{"formula": "CF₃C(O)CC(CF₃)O adsorbed on Al/Cu-terminated η2-CuAl(001) (axes b < c < a)", "xc": "optB88-vdW//rev-vdW-DF2", "remark": "the same calculation in rev-vdW-DF2 missed its lab check", "E_f (vs. H₂O(g), CH₄(g), HF(g), H₂(g)) [eV]": 7.05}
{"formula": "SiI₂N(CH₃)₂ surface species on tetragonal MoSi₂(110) with Mo and Si in the outermost layer", "xc": "r2SCAN+rVV10//rev-vdW-DF2", "remark": "the same calculation in rev-vdW-DF2 missed its lab check; an adsorbate has partly split; some starts fell apart, so it may be short-lived", "formation energy, gas references CH₄, NH₃, SiH₄, HI and H₂ [eV]": -2.54}
{"formula": "O vacancy in the interfacial region between Al₂O₃ and the Ga-terminated GaAs(001) substrate", "case": "5.9 Å into the amorphous Al2O3 from interface 2, the lower cation-terminated (001) face of GaAs against Al2O3, at a site bonded to 3 Al, Fermi level at the VBM of GaAs, against O2 molecules", "xc": "HISS", "remark": "one site in one model; includes a wider rearrangement of the stack; a lower structure may be missing; not checked against measurements", "formation energy for a defect charge of +2 [eV]": 2.89}
{"formula": "near-interface V_O at the 4H-SiC(11̄00)/SiO₂ interface", "case": "1.3 Å into the amorphous SiO2 from interface 1, at a site bonded to 2 Si, Fermi level at the VBM of 4H-SiC, against O2 molecules", "xc": "HISS", "remark": "one site in one model; not converged with the cell's size; not checked against measurements", "formation energy for a defect charge of +1 [eV]": 6.09}
{"formula": "SiH₃ adsorbed on the Si-terminated NbSi₂(101̄2) surface precovered with 13.7 Si atoms/nm²", "case": "1.53 nm² cell", "xc": "r2SCAN+rVV10//rev-vdW-DF2", "remark": "the same calculation in rev-vdW-DF2 missed its lab check on clean surfaces; the layer has a lower arrangement that the search missed", "energy of formation from SiH₄(g) and H₂(g) [eV]": -0.76, "coverage-induced change in adsorption energy from the clean surface (positive if weaker) [eV]": 0.22}
{"formula": "CHOH(ad) on a Ru(0001) slab preloaded with 2.5 acac ligands per nm²", "case": "1.59 nm² cell, acac: acetylacetonate", "xc": "r2SCAN+rVV10//rev-vdW-DF2", "remark": "the same calculation in rev-vdW-DF2 missed its lab check on clean surfaces", "formation energy referenced to gas-phase CH₄, H₂O and H₂ [eV]": 1.13}
{"formula": "substitutional N on an O site near the amorphous Al₂O₃/amorphous InGa₃Zn₂O₈ interface", "case": "0.7 Å into the amorphous Al2O3 from interface 1, at a site bonded to 3 Al, Fermi level at the VBM of amorphous InGa3Zn2O8, against N2 molecules and O2 molecules", "xc": "HISS", "remark": "one site in one model; includes a wider rearrangement of the stack; not converged with the cell's size; an unsure charge correction; not checked against measurements", "formation energy for a defect charge of +5 [eV]": -5.08, "formation energy for a defect charge of +4 [eV]": -3.22}
{"formula": "SiFI₂ adsorbate on the Si/Ti-terminated Ti₅Si₃(0001) facet", "xc": "optB88-vdW//rev-vdW-DF2", "remark": "the same calculation in rev-vdW-DF2 missed its lab check; the program warned about an electronic state", "E_f (vs. HF(g), SiH₄(g), HI(g), H₂(g)) [eV]": -5.43}
{"formula": "Ta(CH₃)Cl₂ on N-terminated ε-TaN(101̄1)", "xc": "optB88-vdW//rev-vdW-DF2", "remark": "the same calculation in rev-vdW-DF2 missed its lab check", "E_form using solid Ta and CH₄, HCl and H₂ gases as references [eV]": -3.95}
{"formula": "Rh(Me-amd)(CO) adsorbed on Si-terminated MnP-type RhSi(011) (axes b < a < c) precovered with 15.2 Si per nm²", "case": "1.58 nm² cell, Me-amd: N,N'-dimethylacetamidinate", "xc": "RPBE//rev-vdW-DF2", "remark": "the same calculation in rev-vdW-DF2 missed its lab check on clean surfaces; the surface itself rearranges; an adsorbed state may be short-lived", "ΔEf (vs. Rh(s), CH₄(g), NH₃(g), H₂O(g), H₂(g)) [eV]": 5.42, "coverage-induced change in adsorption energy from the clean surface (positive if weaker) [eV]": -0.76}
{"formula": "C₂H₅ on the (111) surface of iridium precovered with 11.6 fluorine atoms per nm²", "case": "1.03 nm² cell", "xc": "optB88-vdW//rev-vdW-DF2", "remark": "the same calculation in rev-vdW-DF2 missed its lab check on clean surfaces", "energy of formation from CH₄(g) and H₂(g) [eV]": 0.15, "coverage-induced change in adsorption energy from the clean surface (positive if weaker) [eV]": -0.60}
{"formula": "V_N near the Si₃N₄/GaN(11̄00) interface", "case": "1.6 Å into the GaN from interface 2, at a site bonded to 4 Ga, Fermi level at the VBM of GaN, against N2 molecules", "xc": "r²SCAN", "remark": "one site in one model; not checked against measurements", "formation energy for a defect charge of +1 [eV]": 1.52, "formation energy for a defect charge of 0 [eV]": 3.76, "formation energy for a defect charge of -1 [eV]": 6.13, "formation energy for a defect charge of -2 [eV]": 9.58}
{"formula": "atomic Zr adsorbed on Al-terminated D023-ZrAl3(110)", "xc": "rev-vdW-DF2", "remark": "this method missed its lab check", "ΔEf (reference: Zr(s)) [eV]": 0.55}
{"formula": "CH₃C(CH₂)C(CH₃)CH₃ adsorbate on the Al/Ru-terminated RuAl(110) facet", "xc": "optB88-vdW//rev-vdW-DF2", "remark": "the same calculation in rev-vdW-DF2 missed its lab check", "energy of formation from CH₄(g) and H₂(g) [eV]": 3.45}
{"formula": "O_i near the SiO₂/Si₀.₇₅Ge₀.₂₅(001) interface, Si₀.₇₅Ge₀.₂₅ strained to Si", "case": "0.9 Å into the Si0.75Ge0.25 from interface 2, bonded to 2 Si at charge 0, Fermi level at the VBM of Si0.75Ge0.25, against O2 molecules", "xc": "HSE06", "remark": "one site in one model; the defect moves or rebonds away from this site; not checked against measurements", "formation energy for a defect charge of 0 [eV]": -3.68}
{"formula": "a Si vacancy near the interface of HfO2/SiO2 on Si(001)", "case": "1.7 Å into the Si from interface 1, the upper (001) face of Si against SiO2, at a site bonded to 4 Si, Fermi level at the VBM of Si, against Si", "xc": "HISS", "remark": "one site in one model; the defect moves or rebonds away from this site; not checked against measurements", "formation energy for a defect charge of +2 [eV]": 3.22}
{"formula": "As-vacancy defect near the interface of pseudomorphically strained Al₀.₂₅Ga₀.₇₅As on GaAs(001)", "case": "6.4 Å into the GaAs from interface 1, at a site bonded to 4 Ga, Fermi level at the VBM of GaAs, against grey As", "xc": "HSE06", "remark": "one site in one model; the defect moves or rebonds away from this site; not converged with the cell's size; not checked against measurements", "formation energy for a defect charge of -2 [eV]": 5.54, "formation energy for a defect charge of -3 [eV]": 6.26}
{"formula": "V_Ga near the interface of Si₃N₄ on the polar faces of Al₀.₂₅Ga₀.₇₅N", "case": "5.8 Å into the Al0.25Ga0.75N from interface 1, the metal face, (0001), of Al0.25Ga0.75N against Si3N4, at a site bonded to 4 N, Fermi level at the VBM of Al0.25Ga0.75N, against α-Ga", "xc": "HISS", "remark": "one site in one model; a hybrid's energy for a metal is a doubtful reference; not checked against measurements", "formation energy for a defect charge of 0 [eV]": 7.90, "formation energy for a defect charge of -1 [eV]": 9.85, "formation energy for a defect charge of -2 [eV]": 12.39, "formation energy for a defect charge of -3 [eV]": 15.32}
{"formula": "O vacancy near the interface of Hf₀.₅Zr₀.₅O₂ on SiO₂ on Si(001)", "case": "0.6 Å into the amorphous SiO2 from interface 2, the first interface of SiO2 with Hf0.5Zr0.5O2, at a site bonded to 2 Si, Fermi level at the VBM of Si, against O2 molecules", "xc": "HSE06", "remark": "one site in one model; not converged with the cell's size; not checked against measurements", "formation energy for a defect charge of +2 [eV]": 5.89}
{"formula": "interstitial O near the interface of nitrided SiO2 on Si(110)", "case": "0.4 Å into the amorphous SiO2 from interface 2, bonded to 2 Si at charge 0, Fermi level at the VBM of Si, against O2 molecules", "xc": "HISS", "remark": "one site in one model; the defect moves or rebonds away from this site; not checked against measurements", "formation energy for a defect charge of 0 [eV]": -4.21}
{"formula": "one H substituting for O in amorphous Al-Sn-Zn oxide (Al:Sn:Zn = 1:2:4)", "case": "mean over sites, Fermi level at the conduction band minimum, against ½O2 and ½H2", "xc": "DD-PBE0", "remark": "a learned potential made the glass; not checked against measurements", "energy of formation for charge state +1 [eV]": 3.43}
{"formula": "OC(O)CC(O)O_ads on platinum (111)", "xc": "optB88-vdW//rev-vdW-DF2", "remark": "the same calculation in rev-vdW-DF2 missed its lab check", "formation energy referenced to gas-phase H₂O, CH₄ and H₂ [eV]": 6.45}
{"formula": "MoCpN adsorbed on Mo(110) precovered with 10.7 O per nm²", "case": "1.12 nm² cell", "xc": "r2SCAN+rVV10//rev-vdW-DF2", "remark": "the same calculation in rev-vdW-DF2 missed its lab check on clean surfaces; the layer has a lower arrangement that the search missed", "E_form using solid Mo and CH₄, NH₃ and H₂ gases as references [eV]": 4.60}
{"formula": "interstitial H near the interfaces of the ZrO₂/SiO₂ stack on Si(001)", "case": "0.4 Å into the amorphous ZrO2 from interface 2, the first interface of SiO2 with ZrO2, bonded to 1 O at charge +1, bonded to 2 Zr at charge -1, Fermi level at the VBM of Si, against H2 molecules", "xc": "HSE06", "remark": "one site in one model; its depth differs with its charge; not checked against measurements", "formation energy for a defect charge of -1 [eV]": 0.82}
{"formula": "H interstitial near the Si₂N₂O–Si(001) interface", "case": "0.4 Å into the amorphous Si2N2O from interface 2, bonded to 1 N at charge +1, bonded to 1 N at charge -1, Fermi level at the VBM of Si, against H2 molecules", "xc": "HSE06", "remark": "one site in one model; the H stays a proton, with its electrons on the stack's own atoms; not checked against measurements", "formation energy for a defect charge of 0 [eV]": 0.63, "formation energy for a defect charge of -1 [eV]": 1.53}
{"formula": "Al(N(CH3)2)2Cp adsorbed on Al/Cu-terminated θ-CuAl2(101)", "xc": "r2SCAN+rVV10//rev-vdW-DF2", "remark": "the same calculation in rev-vdW-DF2 missed its lab check; the surface itself rearranges", "formation energy relative to gas-phase Al(N(CH₃)₂)2Cp [eV]": -2.67, "E_form using solid Al and CH₄, NH₃ and H₂ gases as references [eV]": 7.78}
{"formula": "interstitial hydrogen near the interface of a HfO₂ layer on In-terminated InP(001)", "case": "4.5 Å into the InP from interface 2, the lower cation-terminated (001) face of InP against HfO2, bonded to 1 H at charge +1, bonded to 1 In at charge -1, Fermi level at the VBM of InP, against H2 molecules", "xc": "r²SCAN", "remark": "one site in one model; not checked against measurements", "formation energy for a defect charge of 0 [eV]": 1.47}
{"formula": "AlI₂ adsorbed on the Al-terminated Ni₂Al₃(101̄1) surface", "xc": "RPBE//rev-vdW-DF2", "remark": "the same calculation in rev-vdW-DF2 missed its lab check; some starts fell apart, so it may be short-lived", "energy of formation from Al(s), HI(g) and H₂(g) [eV]": -2.97}
{"formula": "atomic Rh adsorbed on Al/Rh-terminated RhAl(110) precovered with 3.0 I per nm²", "case": "1.01 nm² cell", "xc": "r2SCAN+rVV10//rev-vdW-DF2", "remark": "the same calculation in rev-vdW-DF2 missed its lab check on clean surfaces", "ΔEf (reference: Rh(s)) [eV]": 0.69, "coverage-induced change in adsorption energy from the clean surface (positive if weaker) [eV]": -0.38}
{"formula": "near-interfacial H_i defect in a heterostructure of a-Al₂O₃ on bixbyite In₂O₃(001)", "case": "2.1 Å into the bixbyite In2O3 from interface 1, bonded to 1 O at charge +1, bonded to 1 In at charge -1, Fermi level at the VBM of bixbyite In2O3, against H2 molecules", "xc": "HSE06", "remark": "one site in one model; not checked against measurements", "formation energy for a defect charge of 0 [eV]": 2.55}
{"formula": "CH(SiH)CHCHCHCH ring adsorbed on the silicon-terminated (210) face of HfSi (axes ordered b < c < a)", "xc": "r2SCAN+rVV10//rev-vdW-DF2", "remark": "the same calculation in rev-vdW-DF2 missed its lab check", "formation energy referenced to gas-phase SiH₄, CH₄ and H₂ [eV]": 5.38}
{"formula": "SiHI2 adsorbed on Ru/Si-terminated CsCl-type RuSi(110) precovered with 3.1 PF3 per nm²", "case": "0.97 nm² cell", "xc": "rev-vdW-DF2", "remark": "this method missed its lab check on clean surfaces", "formation energy referenced to gas-phase HI, SiH₄ and H₂ [eV]": -2.86, "coverage-induced change in adsorption energy from the clean surface (positive if weaker) [eV]": 0.64}